Simulation summary

* Na3As in Fm-3m: DD-RSH-CAM with spin-orbit coupling computed DD-RSH-CAM minimum direct gap minus fundamental gap 0.00 eV
* K3BP2 in C2/c: DD-RSH-CAM computed DD-RSH-CAM minimum direct gap minus fundamental gap 0.20 eV
* Rb2NaP in P63/mmc: DD-RSH-CAM with spin-orbit coupling computed DD-RSH-CAM minimum direct gap minus fundamental gap 0.00 eV
* Ba2ScAlTe5 in Cmc21: DD-RSH-CAM with spin-orbit coupling computed DD-RSH-CAM minimum direct gap minus fundamental gap 0.14 eV
* Ba2PbCl6 in P-62m: DD-RSH-CAM with spin-orbit coupling computed DD-RSH-CAM minimum direct gap minus fundamental gap 0.45 eV
* Ba3HgCd5P6 in P31m: DD-RSH-CAM with spin-orbit coupling computed DD-RSH-CAM minimum direct gap minus fundamental gap 0.00 eV
* NaScS2 in R-3m: DD-RSH-CAM computed DD-RSH-CAM minimum direct gap minus fundamental gap 1.12 eV
* Ba3Se2Cl2 in R-3m: DD-RSH-CAM with spin-orbit coupling computed DD-RSH-CAM minimum direct gap minus fundamental gap 0.21 eV
* Ga2TeS2 in I41md: DD-RSH-CAM with spin-orbit coupling computed DD-RSH-CAM minimum direct gap minus fundamental gap 0.07 eV
* Rb2AgAlC6 in Pmm2: DD-RSH-CAM with spin-orbit coupling computed DD-RSH-CAM minimum direct gap minus fundamental gap 0.00 eV
* Tl2IBr in R-3m: DD-RSH-CAM with spin-orbit coupling computed DD-RSH-CAM minimum direct gap minus fundamental gap 0.00 eV
* (NH4)2(Br3)Br in P2221: DD-RSH-CAM with spin-orbit coupling computed DD-RSH-CAM minimum direct gap minus fundamental gap 0.00 eV